Calculated properties

With r2SCAN meta-GGA, we obtain for an O atom (bonded to 2 In and 1 Zn; 3.64 Å from the defect) at interstitial H (charge +1; as a hydroxyl; nearest metals Zn at 2.4 Å, Zn at 2.6 Å, In at 2.7 Å, Ga at 3.0 Å and In at 3.0 Å) in amorphous InGaZnO4 (cooled at 270 K/ps) (remark: not checked against measurements; a learned potential made the glass; includes a lasting rearrangement of the glass; without the cell's charged background, about 0.2 eV higher per unit of positive charge; with the core hole its sign may differ) an initial-state O 1s binding-energy shift (relative to its element's mean in the defect-free film) of -0.65 eV and an initial-state O 1s binding-energy shift (relative to the same atom without the defect) of -0.43 eV.